formula, space group, system, functional, density of states within about 0.2 eV of the Fermi level [states/eV per atom]
CoLaC2(0 1 0) surface, Amm2, 11.3 Å film, DFT (r2SCAN), 0.269